DFT results

Crystal; Space group; System; Method; Result
La4Cu4As3P; Imm2; at 1.5 GPa; DFT-r2SCAN; average DOS within approximately ±0.4 eV of the Fermi level 0.583 states/eV per atom
Ti3TaTl2C2; P3m1; at 6 GPa; PBEsol+DMFT; "highest long-lived on-site d-electron moment in the paramagnetic (PM) phase 0.084 μB; highest instantaneous on-site magnetic moment of the d electrons 1.565 μB; QP mass enhancement 1.078"